At the r2SCAN on HSE06 geometries level, the B–vacancy complex (B_Si–V_O) in sinoite (Si2N2O) (charge 0, spin 1/2, about C1 symmetry, nucleus: N with 3 Si at 1.72 to 1.74 Å, 1.74 Å from the atom with the most spin) shows an e²Qq/h (¹⁴N) of -1.92 MHz and a Voronoi atomic spin population ρ of 0.088 electrons. According to HSE06 (relaxed in HSE06), H interstitial in amorphous InGaZnO4 (168-atom model no. 2) (remark: a learned potential made the glass; the activation energy is too high, to judge by measurements) has a long-range Em from the lowest-energy site in the +1 charge state of 1.16 eV. At the r2SCAN+rVV10 level, the band of the antisymmetric N-H stretch of hydrogen-bonded NH2 bonded to Hf and Si (one mode per cell) at the reacting site after the step N-H* + Hf(OMe)4 → N-Hf(OMe)3* + MeOH on β-Si3N4(0001) functionalized with NH2 at 6.0/nm² and NH at 6.0/nm² (1.5 nm² per periodic cell) (remark: such values missed their lab check in r2SCAN+rVV10; the product may have lower forms; rough for a hydrogen-bonded group) shows an anharmonic wavenumber estimated from a Morse potential of 3340 cm-1. At the r2SCAN + Kubo-Greenwood on PBEsol geometries level, randomly placed W vacancies in WSi2 (space group I4/mmm) (5.8 per 100 lattice sites, or 17% of the W sites, atoms at rest, averaged over directions) (remark: not checked against measurements; the cells have too few levels near the Fermi level for a sure extrapolation; the true value may be far higher, owing to localization; the host has few or slow carriers, so it may be off severalfold) shows an electrical resistivity in the T → 0 limit of 689 μΩ-cm and a residual electrical resistivity normalized by defect concentration of 120 μΩ cm per % of sites. At the transition-state theory on rev-vdW-DF2//r2SCAN+rVV10 level, the reaction C4H7O* + H2 → butanal + H* at a full inhibitor layer of butanal (bound by butanal → C4H7O* + ½ H2; 3.8 per nm²) on clean Ru(0001) (surface cell area 1.57 nm², p = 10 Pa) (remark: r2SCAN+rVV10 missed its lab check on layers' densities and losses; includes a rearrangement of the surface; the adsorbed molecule has a nearly broken bond; the loss may only thin the layer; with estimated vibrations) shows a log10 of the site-normalised net rate (s⁻¹) at 150 °C, parallel reactions not considered of -0.6, a log10 of the site-normalised net rate (s⁻¹) at 250 °C, parallel reactions not considered of 1.1, a log10 of the site-normalised net rate (s⁻¹) at 350 °C, parallel reactions not considered of 2.2 and a log10 of the site-normalised net rate (s⁻¹) at 450 °C, parallel reactions not considered of 2.9. At the r2SCAN-D4//PBE0-D3(BJ) level, the gas-phase reaction Se(NEtMe)2 + H2O → Se(NEtMe)(OH) + HNEtMe (remark: not checked against measurements) shows a reaction enthalpy at 298 K of 17.9 kJ/mol. According to ωB97M(2)//PBE0-D3(BJ), the gas-phase reaction Ti(CH3)2Cp2 → TiCp2 + C2H6 (remark: the same calculation in ωB97M-V missed its lab check on main-group barriers; the products need a change of spin) has an activation enthalpy of an individual reaction step at 298 K of 156.4 kJ/mol. At the rev-vdW-DF2//r2SCAN+rVV10 level, the etch step (*Si)SiCl3 + Cl(g) → *Si• + SiCl4(g) (Cl• breaking the last Si-Si back bond; once the site has reacted with 2 Cl2) on 2×1-reconstructed Si0.5Ge0.5(100) surface, one Cl per dimer atom (1.22 nm² slab cell) (remark: not checked against measurements; includes the strain of a crowded layer; one random arrangement of the alloy; without the halogen atom's spin-orbit coupling) shows an E_ads before reaction (negative = bound) of -0.51 eV. According to rev-vdW-DF2, a 4-atom Co cluster on monolayer 1T-HfS2 (unreacted with the surface) (remark: the same calculation in r2SCAN+rVV10 missed its lab check; the flat form isn't level) has an energy of the heaped or upright form less the flat-lying form of 1.96 eV. According to harmonic transition-state theory on optB88-vdW//rev-vdW-DF2, the reaction IrO(EtCp)* → Ir(EtCp)* + O* on Ir(211) (remark: the same calculation in rev-vdW-DF2 missed its lab check on barriers) has a log10 of the forward rate constant in s⁻¹ at 200 °C of 9.3, a log10 of the forward rate constant in s⁻¹ at 300 °C of 9.9, a log10 of the forward rate constant in s⁻¹ at 400 °C of 10.3 and a log10(k_rev/s⁻¹) at 300 °C, per site at unit coverages of 1.7. According to rev-vdW-DF2//r2SCAN+rVV10, the reaction Al(HCOO)3* → Al vacancy + Al(HCOO)3(g) at a top Al atom (originally bonded to 3 F and 3 O) on F-terminated α-Al2O3(0001) (10.2 F/nm²) (with surface reconstruction, 1.37 nm² surface cell) (remark: not checked against measurements; the starting site has a lower form; the surface has many rebuilt forms, and lower ones may exist) has a ΔE_des of the etch product of 4.88 eV. According to HSE06 on r2SCAN+rVV10 geometries, the polar Pca2₁ phase of HfO2 with 3.12 cat.% Sr and compensating vacancies on 1.56% of O sites (film orientation (001), +1% biaxial strain, single quasi-random Hf31SrO63 supercell, lowest unconstrained path located for switching 32 formula units) (remark: not checked against measurements) has a ferroelectric switching energy barrier of 19.9 meV per formula unit. At the r²SCAN level, P_i migration in NiAl (space group Pm-3m, No. 221) (highest-energy transition state of 3D migration, P with 6 Ni and 3 Al neighbors, host Al off-site) shows a ħω of P (softer of two modes perpendicular to the path, fixed host) of 52 meV and a ħω of P (stiffer of two modes perpendicular to the path, fixed host) of 58 meV. According to PBEsol, HfCoAs (space group Pnma) (r2SCAN structure, axes b < a < c) (remark: its Fermi surface is small, so slight doping could change this greatly) has a ballistic-limit conductance per cross-sectional area, current crossing the (111) plane of 0.0490 ×10¹⁵ S/m². At the LAK on r2SCAN geometries level, an O atom (bonded to 2 Ga and 2 Zn; 2.75 Å from the defect) at interstitial H (charge -1; as H on metal; nearest metals Zn at 1.6 Å, Ga at 2.6 Å, Zn at 2.6 Å, Zn at 3.0 Å and Ga at 3.1 Å) in a-Ga-Zn-O (cation ratio Ga:Zn = 1:1) (remark: such values missed their lab check; a learned potential made the glass; usually not the lowest form at this charge) shows a ¹⁷O C_Q of -3.49 MHz. According to r2SCAN+rVV10, monoclinic (P21/c) ZrO2 with La on 6.25% of the cation sites, Ga on 6.25% of the cation sites and compensating vacancies on 3.12% of the O sites (stress-free, one quasi-random Zr28La2Ga2O62 cell) (remark: not checked against measurements; the polar phase is strongly distorted) has a total energy relative to the ferroelectric orthorhombic phase (Pca21) of -10.7 meV per formula unit. According to HSE06, the Al–vacancy complex (Al_Ga–V_Ga) in GaN (charge -1, spin 1, about C1 symmetry, nucleus: Ga with 4 N at 1.92 to 1.96 Å, 1.92 Å from the atom with the most spin, the highest in isotropic coupling's size of 3 such) (remark: the isotropic part lacks core polarization) has a smallest-magnitude principal value of the ⁶⁹Ga hyperfine tensor of -50.4 MHz, a ⁶⁹Ga A-tensor eigenvalue of intermediate magnitude of -51.6 MHz and a principal value of A(⁶⁹Ga) with the greatest magnitude of -52.3 MHz. According to r2SCAN+rVV10, bulk fluorite-type NiSi2 (stress-free) (remark: not checked against measurements) has a lattice constant a of 5.373 Å. According to HSE06//r2SCAN+rVV10, the reaction F(g) → F(surface) on monolayer MoS2, after adsorbing 11.5 F per nm² (1.40 nm² cell) (remark: not checked against measurements; a rebuilt layer, which a real surface needn't reach; its electronic state is in doubt) has a cumulative average reaction energy up to this coverage, starting from zero of -2.46 eV. According to ωB97M-V//ωB97X-D3(BJ), the gas-phase ion-pair dissociation e⁻ + CrOF2 → CrOF⁺ + F⁻ + e⁻ (remark: not checked against measurements) has a thermodynamic energy threshold E_thr at 0 K of 10.93 eV. At the r2SCAN+rVV10 + harmonic transition-state theory on rescaled rev-vdW-DF2 geometries and vibrations level, carbon in-diffusion at the Al-terminated (001) surface of θ-CuAl2 (carbon at 1.4 atoms per nm², moving from its lowest energy minimum at depths up to 2.15 Å to its lowest at depths of 2.15 to 4.3 Å) (remark: not checked against measurements) shows a log₁₀(k/s⁻¹) at 200 °C of 7.3, a log₁₀(k/s⁻¹) at 300 °C of 8.3 and a log₁₀(k/s⁻¹) at 400 °C of 9.0. According to r2SCAN with HSE06 band edges, interstitial Co (Co_i) in m-ZrO2 (remark: a lower state may be missing) has a lower end of the stable charge-state range of -1 e. At the HSE06 level, Au_ad on free-standing ML 2H-MoTe2 (remark: such values missed their lab check) shows a (+1/0) thermodynamic transition level above the valence band edge of 0.30 eV, a (+1/0) thermodynamic transition level below the conduction band edge of 1.26 eV, an ε(+1/0) − E_vac of -4.91 eV, a (0/−1) thermodynamic transition level above the valence band edge of 1.29 eV, a (0/−1) thermodynamic transition level below the conduction band edge of 0.28 eV and an ε(0/-1) − E_vac of -3.92 eV. At the HSE06 level, B on Mo's site in 2H-MoSe2 (space group P63/mmc) (remark: a lower state may be missing; not checked against measurements) shows a zero-phonon line for electron capture in charge state 0 of 0.88 eV, a relaxation energy E_rel (electron capture, initial charge 0) of 0.05 eV, a photoluminescence peak energy for radiative recombination of a conduction-band electron with the defect in charge state 0 of 0.82 eV and a 300 K emission peak width (FWHM) for capture of a CBM electron by the 0 charge state of 0.12 eV. According to ωB97M-V//ωB97X-D3(BJ), the gas-phase dissociative ionization e⁻ + Al(allyl)3 → Al(allyl)2 + allyl⁺ + 2 e⁻ (remark: not checked against measurements) has a thermodynamic energy threshold E_thr at 0 K of 10.85 eV. At the r2SCAN+rVV10 level, the WSe2 (0001) surface (space group P6_3/mmc, No. 194) (2H polytype, 26.3 Å slab, relaxed in the 1×1 cell, cut between atomic planes 3.25 Å apart, with Se outermost on both sides, for the outermost Se atom) shows an outward relaxation relative to the bulk-terminated position of 0.00 Å, an in-plane shift Δr∥ from the bulk lattice site of 0.00 Å, a Bader effective charge Q of -0.57 e and a minimum Se-W distance of 2.53 Å. At the LDA level, wurtzite AlN doped with 25% Dy on the cation sites (stress-free, Al36Dy12N48 SQS supercell, one configuration) (remark: not checked against measurements) shows an a lattice parameter of 3.260 Å and a lattice constant c of 5.084 Å. At the r2SCAN+rVV10 level, a free-standing SnO2(110) thin film (rutile, P42/mnm, 4 cation layers) (after in-plane lattice relaxation, areas referred to the as-cut slab, bare surfaces) (remark: not checked against measurements) shows a lower principal in-plane strain from the bulk's lattice (positive if tensile) of -1.39 %, a higher principal in-plane strain from the bulk's lattice (positive if tensile) of 0.79 % and an energy gained by relaxing the in-plane lattice of 8.4 meV per cation. According to r²SCAN, a Si dangling bond (backed by two Si and one O) with added H near the interface of HfO2/SiO2 on Si(001) (0.6 Å into the Si from interface 1, the upper (001) face of Si against SiO2) (remark: one site in one model; a lower structure may be missing; the same calculation in HSE06 missed its lab check) has a ΔE_pass (molecular H2 reference, EF at Si midgap, negative if exothermic) of -1.22 eV. At the r2SCAN on r2SCAN+rVV10 geometries level, a C atom (bonded to 3 H and C; one of 2 alike) of gaseous chlorodiethylaluminium (AlEt2Cl) (isolated molecule) shows a Bader charge on C in the ground state of 0.07 e, a final-state partial charge on C from Bader analysis, including the charge of the core hole of -1.10 e and a highest minus lowest initial-state C 1s core-level shift (CLS) among like atoms of 0.16 eV. According to LC-ωPBE-D3(BJ)/SMD//B3LYP-D4, the wet-etch step in which H2SO4 in water breaks the Ge-O bond of Ge(OH)3-OSiH3 (cluster model of the oxide formed on SiGe) (with 3 extra water molecules treated explicitly, 1 mol L⁻¹ preassembled etchant, via an associative pathway) (remark: this method missed its lab check) has a ΔG of the reactant complex vs. separated reactants (25 °C) of 18.9 kJ/mol, a Gibbs free energy of the first transition state (Ge-O bond formation and H transfer) relative to the separated reactants at 25 °C of 28.7 kJ/mol, a free-energy difference at 25 °C (first intermediate, an adduct, minus separated reactants) of 28.4 kJ/mol, a relative Gibbs energy of TS2 (hydrogen transfer, 25 °C, separated reactants as zero) of 39.0 kJ/mol, a second-intermediate free energy referenced to the free reactants (adduct, 25 °C) of 40.6 kJ/mol and a ΔG(separated reactants → H-transfer TS3) at 25 °C of 41.2 kJ/mol. According to RPBE ΔSCF on r2SCAN+rVV10 geometries, a C atom (bonded to H and 2 C; one of 4 alike) of intact adsorbed MgCp2 on bare, unpassivated (110) RuAl (surface coverage 1.00 nm⁻²) (remark: its lab check passed, but had no case like this; partly dissociated, with a bond stretched by over 18%; at best metastable, as a reacted form is lower) has a C 1s binding energy (referenced to the Fermi level, calibrated to one measured line) of 283.88 eV.